First-principles data

## monoclinic zirconia, complex of a F atom occupying an O lattice site and a N atom occupying an O lattice site, charge +1, spin 1/2, on the O site with 3 Zr at a mean 2.09 Å and the O site with 3 Zr at a mean 2.09 Å, about C1 symmetry, nucleus: Zr with 6 O at 2.06 to 2.30 Å and 1 N at 2.15 Å, 2.15 Å from the atom with the most spin
PBEsol on HSE06 geometries results
remark: this charge is never the stable one; the isotropic part lacks core polarization
axial ⁹¹Zr hyperfine coupling b (A∥ = a + 2b): -1.70 MHz